Calculated properties

| Compound | System | Method | Remark | log10 of the uptake rate on nitrided silicon over that on SiO2 at 150 °C | log10 of the uptake rate on nitrided silicon over that on SiO2 at 250 °C | log10 of the uptake rate on nitrided silicon over that on SiO2 at 350 °C |
|---|---|---|---|---|---|---|
| Si(100)-(2×1), with one NH2 and one H on each dimer, and every NH2 on the same side of the row versus amorphous SiO2 with 4.1 OH per nm² | initial uptake of HfCl4 with no inhibitor, precursor at 10 Pa | transition-state theory on HSE06-D3(BJ)//r²SCAN+rVV10 (no better than guessing on published processes) | r2SCAN+rVV10 missed its lab check on sticking probabilities; first steps on ideal surfaces, not a film's selectivity; one patch of a glass that a learned potential made; the slab has a lower form; this approach missed its lab check on selectivity; uptake on nitrided Si is rough | 0.0 | -0.1 | -0.3 |